DFT results

[evGW0@r²SCAN] AsCl3 (No. 148), at a pressure of 1.5 GPa: calculated smallest direct gap = 6.285 eV
[DFT-LDA] LiGe2P3 (No. 8): energy of formation = -0.1 eV per atom
[DFT (PBEsol)] Mg2Sc3MnS8 (R-3m), at 3 GPa: volume = 20 Å³ per atom
[r²SCAN+D3(BJ)] GaCl3 (No. 2): onset of strong absorption (10 per μm) = 5.342 eV, reflectance at 589 nm = 7.732 %, refractive index at 589 nm = 1.770, extinction coefficient at 589 nm = 0.000, refractive index at 193 nm = 2.026, extinction coefficient at 193 nm = 0.266
[BEEF-vdW] PdRaCl6 (No. 166): volume = 29 Å³ per atom
[rev-vdW-DF2] PtSnHfSe6 (No. 146), at a pressure of 1 GPa: volume = 24 Å³ per atom
[DFT (PBEsol)] Al2In3PSb4 (No. 8), strained +3% in shear between [010] and [001]: energy relative to the unstrained cell = 1.930 meV/atom, shear stress = 0.686 GPa
[HSE06 hybrid DFT] CuSnCd2S4 (No. 44): density of states within about 0.2 eV of the Fermi level = 0.186 states/eV per atom